First-principles data

1. trigonal CoWO3(BO3) (P-3, no. 147): r2SCAN+U density 6.35 g/cm³, energy above competing phases 98 meV/atom